Calculations on the reaction Al(N(CH3)2)2(Cp)* → Al(N(CH3)2)(Cp)* + N(CH3)2* on Al/Cu-terminated θ-CuAl2(101) with rev-vdW-DF2 (remark: this method missed its lab check) yield a transition-state energy referenced to the vapour-phase reactant of -1.96 eV.
Calculations on a freestanding MgO thin film with (100) surfaces and 7 cation layers derived from the Fm-3m rocksalt structure (3×3 cell with bare faces: 1 Be substituted for Mg, 79 Å² cell, dopants in the central layers) with r2SCAN+rVV10 (remark: not checked against measurements) yield a solution energy (taking up wurtzite BeO and giving off rock-salt MgO) of 1.760 eV per Be and a magnitude of the doping-induced change in the vacuum-level step of 0.32 eV.
Calculations on the band of the Al-O stretch of OH bonded to Al (mixed with the antisymmetric Al-O stretch of OH bonded to three Al; the 3rd highest in wavenumber of 3 such; one mode per cell) on a-Al₂O₃ (7.2 OH/nm²) (computational cell 1.1 nm² in area) with rev-vdW-DF2 (remark: one small patch, and a learned potential made the glass) yield an average interatomic distance in the bonds that stretch of 1.812 Å.
Calculations on Al(N(CH₃)₂)2Br adsorbed on the aluminum-terminated (110) face of D0₂₃-type ZrAl₃ with detailed balance with unit sticking on rev-vdW-DF2 (remark: this method missed its lab check on binding energies) yield a lg(k_des/s⁻¹) at T = 200 °C of -11.6, a lg(k_des/s⁻¹) at T = 300 °C of -6.2 and a lg(k_des/s⁻¹) at T = 400 °C of -2.3.
Calculations on monoclinic CoGe in C2/m with PBEsol + Boltzmann transport (remark: the same calculation in r2SCAN missed its lab check) yield an electron–phonon-limited resistivity ρ_xx(295 K) along a of 48.9 μΩ·cm, an intrinsic (phonon) resistivity ρ_yy along b at 295 K of 6.55 μΩ·cm, a zz component of the phonon-limited resistivity tensor at 295 K of 40.6 μΩ·cm, a phonon-limited resistivity at 295 K, xz component of 0.671 μΩ·cm and an orientationally averaged phonon-limited resistivity at 295 K of 15.2 μΩ·cm.
With DFT-HSE06, we obtain for Zn substituting for Y (ZnY) in cubic Y₂O₃ (charge -2, spin 1/2, on the Y site with 6 O at a mean 2.28 Å, about C1 symmetry, nucleus: O with 1 Zn at 2.01 Å and 3 Y at 2.23 to 2.29 Å, 2.01 Å from the atom with the most spin) (remark: this charge is never the stable one) a Fermi contact hyperfine coupling a_iso of ¹⁷O of -56.9 MHz, a ¹⁷O anisotropic HFCC A_aniso (A∥ = A_iso + 2A_aniso) of -9.75 MHz, an eQV_zz/h at the ¹⁷O nucleus of -2.15 MHz, a η_EFG of 0.30, a Voronoi spin population of the atom of 0.070 electrons and a s-orbital spin population in the atom's PAW sphere of 0.007 electrons.
With HSE06 ΔSCF, we obtain for an O atom (bonded to 3 Al at 1.76 to 1.86 Å; 3.8 Å from the defect's centre; 4.6 Å into the amorphous Al2O3 from the interface) at an O vacancy with added 2 F (charge 0; 2.3 Å into the amorphous Al2O3 from the interface) in a stack of amorphous Al₂O₃ on an amorphous InGaZnO₄ substrate (remark: atoms' shifts narrowly missed their lab check; one small model of the interface) an O 1s core-electron binding energy shift (ΔCEBE), zeroed at the interior average of the amorphous Al₂O₃ film without the defect of -0.11 eV.
With DFT-HSE06, we obtain for C substituting for O (CO) in ferroelectric orthorhombic HfO₂ (4-coordinate O site, mean O–Hf bond length 2.18 Å, spin-only moments 1 μB (charge +3) and 0 μB (charge +2)) (remark: it has rearranged away from the named sites; such values missed their lab check) an emission FWHM at 0 K for electron capture in charge state +3 of 0.51 eV and an emission bandwidth at 0 K for hole capture by a center of charge +2 of 0.53 eV.
With r2SCAN+rVV10, we obtain for layered hexagonal (held flat) GaN with Sr on 12.5% of the cation sites and Sn on 12.5% of the cation sites (stress-free, one quasi-random Ga36Sr6Sn6N48 cell) a cell volume normalized per cation site of 25.00 Å^3 and a ratio of lattice constants c/a of 1.387.
Calculations on the reaction Si-Si + HCl → Si-Cl + H-Si of one molecule with one Si-Si bond in amorphous SiOₓ with x = 1.75 (modelled as Si40O70) (at one 2.3 Å bond picked for a low product, with the attacked Si bonded to 3 O and 1 Si, and the leaving Si to 3 O and 1 Si at angles of 110°, 110° and 111° to the bond, with the molecule beside it, before it reacts) with r2SCAN+rVV10 (remark: the glass is a bond-switching model) yield a Bader charge on the attacked Si atom of 2.67 e, a Bader charge q(Si) of the leaving atom of 2.24 e, a partial charge (Bader) on the molecule's Cl of -0.33 e and a Bader charge on the transferred H atom of 0.33 e.
Calculations on the reaction Cl* + H* → HCl(g) (recombinative desorption) at two bonded surface atoms (In-Cl and P-H) on otherwise uncovered (110) surface of InP (slab model with a 1.47 nm² lateral cell) with rev-vdW-DF2//r2SCAN+rVV10 (remark: not checked against measurements) yield a ΔE to the non-interacting products (reaction energy) of 1.36 eV, a reaction energy with products still adsorbed of 1.08 eV and a product desorption energy of 0.28 eV.
Calculations on polar orthorhombic (Pca2_1) Hf₀.₅Zr₀.₅O₂, Al on 3.12% of cation sites, Gd on 3.12% of cation sites, compensating O vacancies on 1.56% of O sites (unstressed, one Hf₁₅Zr₁₅AlGdO₆₃ special quasi-random structure, single-domain, long axis labelled 1, positive 3 along the polarization relative to the fluorite parent phase) with DFT-PBEsol (remark: not checked against measurements) yield a C44 of 77 GPa, a C55 of 73 GPa and a C66 of 110 GPa.
Calculations on an O atom (neighbours Ga at 1.91 Å (which has 5 O), In at 2.10 Å (6 O), In at 2.18 Å (6 O), In at 2.20 Å (6 O)) in amorphous In-Ga-Zn-O (In:Ga:Zn = 3:2:1) (non-defective cell, melt-quench realization 5, spectrum broadened by 1 eV, photon energies calibrated using the experimental ZnO peak) with r2SCAN with half a core hole (remark: such values missed their lab check; a learned potential made the glass) yield an O K-edge absorption onset at a cross section of 0.25 Mb of 532.11 eV, an O K-edge absorption centroid position in the 528–548 eV window of 539.32 eV, a position of the 1st of 3 absorption peaks at the O K edge of 534.1 eV, an O K-edge absorption peak energy (2nd of 3 peaks) of 538.9 eV and an O K-edge XANES peak position (peak 3 of 3) of 542.3 eV.
Calculations on W_Al substitution at the Σ3 (111)[1-10] STGB in CsCl-type RuAl (areal solute density 3.24 atoms/nm²) with LAK + Landauer transport (remark: the same calculation in r2SCAN missed its lab check on pure metals' clean boundaries; the solute hardly binds there; the solute's site lies off the boundary plane; the functionals differ widely on the added resistance; may not be converged) yield an impurity-induced excess boundary resistance (resistance × area) of 0.11 fΩ m², a specific resistance of 1.64 fΩ m², an average reflection probability R of 69.5 % and a Landauer conductance per unit area of 0.4240 ×10¹⁵ S/m².
With DFT-r2SCAN, we obtain for a (11-20)-oriented Zn surface in No. 194 (cleavage plane between layers 1.30 Å apart, 15.7 Å slab, 1×1 surface cell, relaxed, one of its two surfaces, Zn site 0.91 Å under the top atom) (remark: may depend on the slab's thickness) an outward relaxation from the bulk position (lower of 2 distinct values) of 0.15 Å, an outward relaxation from the bulk-terminated position, larger of 2 distinct values of 0.16 Å, a parallel (in-plane) displacement relative to the bulk-terminated site, smallest of its 2 distinct values of 0.46 Å, a lateral displacement from the bulk site, the higher of its 2 distinct values of 0.50 Å, a Bader effective charge Q of -0.01 e and a d_min(Zn-Zn) of 2.474 Å.
Calculations on Si₃H₈* + Br* → SiH₃SiH₂SiH₂* + HBr* on Si-terminated Mo₃Si(110) with a Br precoverage of 7.4 per nm² (slab area 1.35 × 10⁻¹⁴ cm² per cell) with optB88-vdW//rev-vdW-DF2 (remark: not checked against measurements; it may split as it lands) yield a reaction energy at infinite separation of the adsorbed species of 0.40 eV.
With RPBE//rev-vdW-DF2, we obtain for the reaction Rh(acac)(CO)2* → Rh(acac)(CO)* + CO* on Rh(211) precovered with 5.6 CH3 per nm² (1.78 nm² cell, acac: acetylacetonate) (remark: the reactant is unbound in this method, so this means little) a forward barrier E_a,fwd, referenced to the adsorbed reactant of 0.04 eV.
Calculations on the band of the umbrella of CH3 bonded to N (mixed with the antisymmetric deformation of CH3 bonded to Si; 2 modes per cell) at the reacting site after the step SiMe3(NMe2) → SiMe3* + NMe2* on bare InAs(110) surface with no adsorbates (computational cell 1.6 nm² in area) with DFT-PBEsol (remark: not checked against measurements; the product may have lower forms) yield an I_IR per cell (E ⊥ surface) of 3.4 km/mol.
With ωB97X-D3(BJ), we obtain for the product complex of the gas-phase ligand exchange Hf(N(CH3)2)3Cp + Al(CH3)3 → Hf(N(CH3)2)2(CH3)Cp + Al(N(CH3)2)(CH3)2 (singlet) a d(Al–N) for the bond formed by the reaction of 1.92 Å and an Al-N Mayer bond order (bond formed by the reaction) of 0.64.
With r2SCAN+rVV10//rev-vdW-DF2, we obtain for the reaction Ru(CH3)Cp(CO)2* → RuCp(CO)2* + CH3* on Ru(0001) precovered with 10.1 H per nm² (slab area 1.59 × 10⁻¹⁴ cm² per cell) (remark: the same calculation in rev-vdW-DF2 missed its lab check on clean surfaces' barriers; the search may have missed a lower arrangement of the layer) a forward barrier E_a,fwd, referenced to the adsorbed reactant of 0.54 eV, a transition-state energy referenced to the vapour-phase reactant of -2.43 eV and a TS energy shift, covered minus clean surface, gas-referenced of 0.48 eV.
With B3LYP-D4/C-PCM, we obtain for HF-induced splitting of SiF₃-NHSi(CH₃)₃ (SiCN model cluster) at its Si–N bond with H₃O⁺ as co-reactant under aqueous conditions (associative reaction path, 1 M etchant as a preformed complex, 3 added explicit waters) (remark: this method missed its lab check; another path, with a much lower barrier, may be taken instead; ωB97M-V's Si-N barriers are far below those from measured etch rates) a Gibbs free energy increase at 25 °C between the two points that define the ωB97M-V barrier of 83.4 kJ/mol.
With r2SCAN on r2SCAN+rVV10 geometries, we obtain for a Ti atom (in Cl3Ti; bonded to 3 Cl, and to 3 Pt of the surface) of the adsorbed product of the step TiCl4 → TiCl3* + Cl* on clean (111) surface of platinum (adsorbed at an areal density of 0.94/nm²) (remark: the program warned about the relaxation's electronic state; the product may have lower forms) an atoms-in-molecules (AIM) charge on Ti in the ground state of 1.84 e, a QTAIM charge of Ti in the presence of the core hole, including the hole's charge of 1.50 e and an increase in the adsorbate's Bader electron population with the core hole (an overestimate of the charge transfer) of 1.15.
Calculations on In substituting for Ga neighboring an interstitial F atom (In_Ga–Fᵢ) in GaN (charge 0, spin 1/2, about C1 symmetry, nucleus: In with 4 N at 2.12 to 2.14 Å, part of the defect, 3.44 Å from the atom with the most spin) with DFT-HSE06 (remark: this charge is never the stable one; the isotropic part lacks core polarization) yield a principal ¹¹⁵In hyperfine coupling constant of smallest magnitude of -0.64 MHz, an indium-115 hyperfine tensor eigenvalue with the second-largest absolute value of -1.66 MHz and a largest-magnitude principal value of the ¹¹⁵In hyperfine tensor of -1.69 MHz.
Calculations on wurtzite Zn₀.₆₇Mg₀.₃₃O with germanium substituted on 4.17% of cation sites and a compensating cation-vacancy concentration of 4.17% of cation sites (stress-free, single Zn₂₈Mg₁₆Ge₂O₄₈ special quasirandom structure, collective polarization reversal through the hexagonal-BN-like intermediate) with DFT-PBEsol (remark: the same calculation in r2SCAN+rVV10 missed its lab check; real films switch at far lower fields) yield a homogeneous-switching coercive field from the path's steepest slope, forward of 8.4 MV/cm and an intrinsic coercive field for backward switching, from the steepest slope of the energy path of 8.9 MV/cm.
Calculations on the band of the symmetric Mo-O stretch of O bonded to Al and Mo (one mode per cell) at the reacting site after the step MoO2Cl2 → MoO2Cl* + Cl* on clean (111) surface of aluminum (computational cell 1.1 nm² in area) with DFT-PBEsol (remark: the product may have lower forms) yield an average interatomic distance in the bonds that stretch of 1.842 Å.
With DFT-r2SCAN, we obtain for Sc on Ta's site in Ta4N5 in I4/m a Bader charge on Sc of 1.81 e, a magnetic moment on the Sc atom of 0 Bohr magnetons, a relaxation volume ΔV_rel of 1.9 Å^3 and a shortest Sc-N interatomic distance of 2.14 Å.
With LAK on r2SCAN geometries, we obtain for an O atom (neighbours Ga at 1.88 Å (which has 4 O), Ga at 1.92 Å (3 O), Ga at 1.96 Å (5 O); 5.45 Å from the defect) at an O vacancy holding one H (charge 0; as H on metal; the missing O was bonded to 1 In and 2 Ga; nearest metals Ga at 1.8 Å, Ga at 2.2 Å, In at 2.4 Å, In at 3.2 Å and In at 3.7 Å) in amorphous InGaZnO4 (cooled at 3 K/ps) (remark: not checked against measurements; a learned potential made the glass; it may ionize in a larger cell; this form is never the stable one in HSE06) an isotropic ¹⁷O hyperfine constant a_iso of -94.0 MHz, a smallest-magnitude principal value of the ¹⁷O hyperfine tensor of -84.0 MHz, an intermediate-magnitude ¹⁷O A-tensor principal component of -84.0 MHz and a principal ¹⁷O hyperfine coupling constant of largest magnitude of -116 MHz.
With HSE06//r2SCAN+rVV10, we obtain for the reaction 1/2 O2(g) → O(surface) on Ge(111), with one Cl on each top Ge atom, after adsorbing 14.4 O per nm² (1.25 nm² cell) (remark: r2SCAN+rVV10 missed its lab check on metals; a rebuilt layer, which a real surface needn't reach) an integral reaction energy at this coverage, averaged from zero coverage of -2.25 eV and a mean differential reaction energy over the coverage step from 7.2 per nm² to this coverage of -2.46 eV.
Calculations on the bond scission step c-[C(CH₂CO)CHCHCHCH]* → c-[C(CH₂)CHCHCHCH]* + CO* on Ir(100) with r2SCAN+rVV10//rev-vdW-DF2 (remark: the same calculation in rev-vdW-DF2 missed its lab check) yield a forward barrier E_a,fwd, referenced to the adsorbed reactant of 0.85 eV.
With HSE06 on r2SCAN geometries, we obtain for a Zn atom (bonded to 5 O; 3.24 Å from the defect) at interstitial H (charge -1; as a hydroxyl; nearest metals Ga at 2.4 Å, In at 2.6 Å, In at 2.7 Å, In at 2.7 Å and In at 3.2 Å) in amorphous In-Ga-Zn-O (In:Ga:Zn = 10:1:1) (remark: such values missed their lab check; a learned potential made the glass; metals trap two of the electrons, and in HSE06 such forms are almost never as stable as charge +1; includes a lasting rearrangement of the glass) a QCC C_Q for Zn-67 of 33.0 MHz.
With r2SCAN ΔSCF on r2SCAN+rVV10 geometries, we obtain for a surface Si atom (bonded to 4 Co and 2 Si, and to Ru of the adsorbate; 1.5 Å below the adsorbate-free surface's top heavy atom) beside reacted RuO4 (split into O3Ru (on Co and Si) and O (on Co and Si)) on Si-terminated bare CoSi₂(111) surface (outermost trilayer Si-Co-Si) (adsorbed at an areal density of 0.91/nm²) (remark: its lab check passed, but had no case like this; other products may be lower) a binding energy of the Si 2p3/2 photoemission line (zero at the Fermi level, calibrated using one measured line) of 99.60 eV, a Si 2p3/2 CLS relative to the substrate component of 0.21 eV, an initial-state term of ΔE_B(Si 2p3/2) relative to the substrate line of 0.17 eV and a relaxation contribution to the Si 2p3/2 chemical shift with respect to the substrate peak of 0.04 eV.
Calculations on amorphous indium silicon oxide (In:Si = 5:1 in atomic ratio) with interstitial hydrogen (155-atom supercell, sample 5) with HSE06 (relaxed in HSE06) + transition-state theory with r2SCAN prefactors (remark: a learned potential made the glass; the activation energy is too high, to judge by measurements on In-Ga-Zn oxides) yield an Arrhenius E_a of defect diffusivity D, charge +1, 100–400 °C of 1.17 eV and a log D_0 (base 10, D_0 in cm²/s) from the Arrhenius relation D = D_0 exp(-E_a/kT), q = +1, 100 to 400 °C of -1.3.